First-principles data

Q: What does PBEsol at r2SCAN's lattice give for As on N's site next to interstitial Be in wurtzite GaN (P63mc) (charge +2, Cs symmetry)?
A: The interatomic distance d_Be–N from the defect Be, averaged over 3 adjacent N atoms is 1.727 Å.